First-principles data

[r2SCAN+rVV10] Nb interstitial inside the layer of free-standing monolayer 2H-WS2 (remark: the same atoms are lower as another defect; such values missed their lab check): transition level above valence band (+1/0) = 0.26 eV, transition level below conduction band (+1/0) = 1.72 eV, transition level relative to the vacuum level (+1/0) = -5.70 eV, transition level above valence band (0/-1) = 1.21 eV, transition level below conduction band (0/-1) = 0.76 eV, transition level relative to the vacuum level (0/-1) = -4.74 eV
[DD-r2SCAN] A-La2O3, C_O defect, net magnetization 0 μB (q = +4), 1 μB (q = +3), metastable geometry for q = +4 (remark: one charge is never the lowest (negative U)): transition level above valence band (+4/+3) = 3.08 eV, transition level below conduction band (+4/+3) = 2.96 eV
[DD-RSH-CAM] HfZrO4 (space group P21, monoclinic), Rh_Zr defect, chemically ordered alloy (remark: less sure for a partly filled d or f shell; an unsure finite-size correction): transition level above valence band (-3/-5) = 5.63 eV, transition level below conduction band (-3/-5) = 1.09 eV
[hybrid DFT (HSE06)] sinoite (Si2N2O), (H_i + P_Si) complex, ground-state structure at each charge state q (remark: not checked against measurements): transition level above valence band (0/-2) = 5.21 eV, pressure coefficient of the transition level's height above the valence band (0/-2) = 61 meV/GPa, pressure coefficient of the transition level's depth below the conduction band (0/-2) = -3 meV/GPa
[hybrid DFT (HSE06)] InAl3P4 (space group P-43m, cubic), Ru_In defect, chemically ordered alloy (remark: less sure for a partly filled d or f shell; the host's gap may be too narrow): transition level above valence band (+1/0) = 1.08 eV, transition level below conduction band (+1/0) = 1.33 eV, transition level above valence band (0/-1) = 1.70 eV, transition level below conduction band (0/-1) = 0.70 eV
[DFT (r2SCAN)] alpha-Al2O3 (space group R-3c), Mg on Al's site next to Zn on Al's site, in its lowest form at each charge (remark: its two charges lie on unlike sites or axes; one charge would lose its carrier to a band; not checked against measurements): transition level above valence band (+1/0) = -0.09 eV, pressure coefficient of the transition level's height above the valence band (+1/0) = -2 meV/GPa, pressure coefficient of the transition level's depth below the conduction band (+1/0) = 52 meV/GPa
[DD-RSH-CAM] InAl3As4 (space group P-43m), K on In's site, an ordered alloy: transition level above valence band (+1/0) = 0.51 eV, transition level below conduction band (+1/0) = 1.74 eV, transition level above valence band (0/-1) = 0.90 eV, transition level below conduction band (0/-1) = 1.36 eV, transition level above valence band (-1/-2) = 1.24 eV, transition level below conduction band (-1/-2) = 1.01 eV
[dielectric-dependent range-separated hybrid r2SCAN] an adatom of Al on free-standing monolayer SnSe (puckered) (remark: one charge is never the lowest in HSE06 (negative U); such values missed their lab check): transition level above valence band (+1/0) = 1.53 eV, transition level below conduction band (+1/0) = 0.66 eV, transition level relative to the vacuum level (+1/0) = -3.56 eV, transition level above valence band (0/-1) = 1.45 eV, transition level below conduction band (0/-1) = 0.74 eV, transition level relative to the vacuum level (0/-1) = -3.63 eV
[DFT (r2SCAN)] beta-Si3N4 (space group P63/m), Ti on Si's site next to a vacancy of N, on the N site with 3 Si neighbours at a mean 1.73 Å, net spin 0 μB at charge +1 and 1 μB at charge 0 (remark: this method missed its lab check): transition level above valence band (+1/0) = 1.32 eV, transition level below conduction band (+1/0) = 3.67 eV
[r2SCAN with HSE06 band edges] Al8SbAs7 (space group F-43m, cubic), C_i defect, chemically ordered alloy (remark: a lower state may be missing; a charge may not be stable): transition level above valence band (0/-1) = 1.48 eV, transition level below conduction band (0/-1) = 0.18 eV
[DD-r2SCAN] baddeleyite (ZrO2), (Nb_Zr + Ga_Zr) complex, ground-state structure at each charge state q (remark: the pair may not be bound; its two charges lie on unlike sites or axes; not checked against measurements): transition level above valence band (-1/-2) = 4.98 eV, pressure coefficient of the transition level's height above the valence band (-1/-2) = 25 meV/GPa, pressure coefficient of the transition level's depth below the conduction band (-1/-2) = -24 meV/GPa
[DD-RSH-CAM] Al4Sb3As (space group P-43m, cubic), H_i defect, chemically ordered alloy (remark: a lower state may be missing; spin-orbit coupling matters here, and is left out; this method missed its lab check): transition level above valence band (+1/-1) = 0.63 eV, transition level below conduction band (+1/-1) = 0.84 eV
[HSE06 on r2SCAN geometries] extra Mo atom in amorphous SiOₓ with x = 1.75, energetically preferred site of each cell, arithmetic mean over cells (remark: not checked against measurements; the glass is a bond-switching model): transition level above valence band (+2/+1) = 1.37 eV, transition level above valence band (+1/0) = 2.73 eV
[DD-PBE0 on r2SCAN geometries] an extra Co atom in amorphous Zr2Al2O7, mean over cells' lowest sites (remark: not checked against measurements; a learned potential made the glass; charge or spin leaves the guest in some cells): transition level above valence band (+1/0) = 4.96 eV
[hybrid DFT (HSE06)] rutile MgF2, Se_F defect (remark: the host's gap may be too narrow; not checked against measurements): transition level above valence band (+3/+2) = 2.87 eV, transition level below conduction band (+3/+2) = 6.59 eV, transition level above valence band (+2/+1) = 3.24 eV, transition level below conduction band (+2/+1) = 6.23 eV, transition level above valence band (+1/0) = 3.83 eV, transition level below conduction band (+1/0) = 5.64 eV
[DD-r2SCAN] wurtzite GaN (space group P63mc), P on N's site next to interstitial Ga, net spin 1 μB at charge +2 and 0 μB at charge +1 (remark: one charge is never the lowest (negative U)): transition level above valence band (+2/+1) = 2.10 eV, transition level below conduction band (+2/+1) = 1.59 eV
[DFT (r2SCAN)] β-SiC, Mg_Si defect, total spin moment of 3 μB in the +1 charge state and 2 μB in the 0 charge state (remark: this method missed its lab check): transition level above valence band (+1/0) = 0.19 eV, transition level below conduction band (+1/0) = 1.53 eV
[DD-r2SCAN] monoclinic HfO2 (space group P21/c), W on Hf's site next to a vacancy of Hf, net spin 1 μB at charge -1 and 0 μB at charge -2 (remark: one charge is never the lowest (negative U)): transition level above valence band (-1/-2) = 2.02 eV, transition level below conduction band (-1/-2) = 4.56 eV
[hybrid DFT (HSE06)] Si-I, (Na_i + Pt_Si) complex, ground-state structure at each charge state q (remark: the spin is unsure): transition level above valence band (0/-1) = 0.89 eV, pressure coefficient of the transition level's height above the valence band (0/-1) = -3 meV/GPa, pressure coefficient of the transition level's depth below the conduction band (0/-1) = -14 meV/GPa
[r2SCAN+rVV10] F on As's site in free-standing monolayer arsenene (buckled honeycomb) (remark: depends on the cell's size; the same atoms are lower as another defect; such values missed their lab check): transition level above valence band (+1/0) = -0.29 eV, transition level below conduction band (+1/0) = 2.21 eV, transition level relative to the vacuum level (+1/0) = -5.96 eV
[DD-r2SCAN] wurtzite AlN, Os_Al defect, total spin moment of 2 μB in the +3 charge state and 1 μB in the +2 charge state: transition level above valence band (+3/+2) = 0.97 eV, transition level below conduction band (+3/+2) = 5.68 eV
[G0W0@r2SCAN + r2SCAN relaxation energies] bixbyite Sc2O3, Ir_Sc defect, substitutional site 8a, coordination number 6 with O ligands, mean bond length at the site 2.12 Å (remark: spin-orbit coupling matters here, and is left out; less sure for a partly filled d or f shell; an unsure finite-size correction; the host's gap may be too narrow; not converged with the cell's size; not checked against measurements): transition level above valence band (-3/-4) = 5.09 eV
[DFT (r2SCAN)] zinc-blende ZnSe, H_i defect, total spin moment of 1 μB in the 0 charge state and 0 μB in the -1 charge state (remark: one charge is never the lowest (negative U); this method missed its lab check): transition level above valence band (0/-1) = 0.83 eV, transition level below conduction band (0/-1) = 1.05 eV
[DD-RSH-CAM + a hydrogenic model with r2SCAN's band mass] GaAlSb2 (space group P-4m2, tetragonal), Ge_Sb defect, chemically ordered alloy (remark: spin-orbit coupling matters here, and is left out; this method missed its lab check): transition level above valence band (0/-1) = 0.02 eV, transition level below conduction band (0/-1) = 1.14 eV